With rev-vdW-DF2, we obtain for the reaction of adsorbed MoO2F2 with adsorbed SiH3 to form adsorbed MoO2F and SiH3F on Mo(110) (remark: this method missed its lab check; only an estimate, as no saddle converged) an ETS − EIS, with the reactants adsorbed separately as the initial state of 0.54 eV. Calculations on the elementary step H2O* + Br* → HBr* + OH* on hexagonal MoSi2(10-11) with Si termination with rev-vdW-DF2 (remark: this method missed its lab check; the surface itself rearranges) yield an ETS − EIS, with the reactants adsorbed separately as the initial state of 0.54 eV. With RPBE//rev-vdW-DF2, we obtain for the surface reaction CH3CHC(O)CHCCHCHCH(ads) + O(ads) → CH3CHC(O)CHCCHCHC(ads) + OH(ads) on Ru(0001) an ETS − EIS, with the reactants adsorbed separately as the initial state of 1.51 eV. Calculations on the surface reaction C2H2(ads) + O(ads) → CHC(ads) + OH(ads) on Rh(111) with r2SCAN+rVV10//rev-vdW-DF2 (remark: the same calculation in rev-vdW-DF2 missed its lab check; the slab's lower magnetic state isn't used) yield an ETS − EIS, with the reactants adsorbed separately as the initial state of 1.80 eV.